crystal & space group & system & functional & remark & Si–As nearest-neighbour bond length for charge +4 [Å] \\
\hline
InAl3As4 & P-43m & interstitial Si, an ordered alloy & DD-RSH-CAM & the guest may have taken a host atom's site & 2.36 \\